Within HSE06, YTaN2O in Pmc21 is found to have a formation energy of -2.06 eV per atom.
NbW$_{2}$CrN$_{2}$ in P4mm, #99 was studied in HSE06, where its theoretical band gap equals 0.00 eV.
a SrPtAuAl$_{5}$(100) slab in Imm2, #44 (t$_{film}$ = 4.1 Å) was studied in HSE06 (remark: doubtful: it includes the strain energy of another functional's geometry), where its surface energy equals 1.21 J/m².
ScGeTe3 in P21/m was studied in LDA, where its volume equals 28.0 Å³ per atom.